Computed values

formula & symmetry & case & functional & electron effective mass m* [m0] \\
\hline
Mg4CdHgS6 & P1 & on the lattice of Mg4CdHgSe6 & HSE06 hybrid DFT & 0.24 \\